{"formula": "Co1 Fe4 Pt1", "sg": "P2/m", "xc": "DFT (PBEsol)", "computed bandgap energy [eV]": 0.00}
{"formula": "LaRuZn", "sg": "P-62m", "xc": "hybrid DFT (HSE06)", "computed bandgap energy [eV]": 0.00}
{"formula": "Li1 O2 Rb1 Zn1", "sg": "I-4m2", "xc": "hybrid DFT (HSE06)", "computed bandgap energy [eV]": 3.85}
{"formula": "P1 Sc2 Te2", "sg": "R-3m", "case": "two-dimensional crystal, N = 2 layers", "xc": "vdW-DF-C09", "computed bandgap energy [eV]": 0.00}
{"formula": "Ni2 Rh1 V1", "sg": "P4/mmm", "xc": "MGGAC", "computed bandgap energy [eV]": 0.00}
{"formula": "As4 Ge1 Sn1 Zn2", "sg": "I-4", "case": "(100) surface plane, thickness t = 14.4 Å", "xc": "BEEF-vdW", "computed bandgap energy [eV]": 0.49}
{"formula": "Mg1 Pt1 Zr2", "case": "(110) slab, thickness ≈ 12 Å, Ca substituted for the outermost Mg", "xc": "hybrid DFT (HSE06)", "computed bandgap energy [eV]": 0.00}
{"formula": "Pb1 Po1", "sg": "Fm-3m", "case": "(001) surface plane, thickness t = 6.6 Å", "xc": "rVV10", "computed bandgap energy [eV]": 0.86}
{"formula": "Pt5 Rh4 Zn1", "sg": "P4/mmm", "case": "(101) surface plane, thickness t = 8.1 Å", "xc": "DFT (PBEsol)", "computed bandgap energy [eV]": 0.00}
{"formula": "trigonal Te", "sg": "P3121", "case": "(0001) surface plane, thickness t = 11.9 Å", "measured": "bulk Te (hexagonal, P3121): band gap 0.34 eV", "xc": "HSEsol", "computed bandgap energy [eV]": 0.44}
{"formula": "Bi1 P1 Pd4", "sg": "Cm", "xc": "r2SCAN+SOC", "computed bandgap energy [eV]": 0.00}
{"formula": "Cu2 Hf1 Se5 Sr2", "sg": "C2/m", "case": "(010) surface plane, thickness t = 8.0 Å", "xc": "hybrid DFT (HSE06)", "computed bandgap energy [eV]": 2.27}
{"formula": "HfTaCr", "sg": "Imma", "xc": "hybrid DFT (HSE06)", "computed bandgap energy [eV]": 0.00}
{"formula": "Al1 Ir2 Mo1", "sg": "P4/mmm", "case": "(110) surface plane, thickness t = 4.0 Å", "xc": "DFT (PBEsol)", "computed bandgap energy [eV]": 0.00}
{"formula": "Ga5 Rh2", "sg": "C2/c", "case": "(001) surface plane, thickness t = 7.1 Å", "xc": "hybrid DFT (HSE06)", "computed bandgap energy [eV]": 0.00}
{"formula": "Cd2Zn8Se7STe2", "sg": "C2", "xc": "DFT (r2SCAN)", "computed bandgap energy [eV]": 1.10}